Calculated properties

| Compound | Symmetry | Functional | V/N [A^3/atom] |
|---|---|---|---|
| La5CrSn3 | P6_3/mcm, No. 193 | DFT-PBE | 31.5 |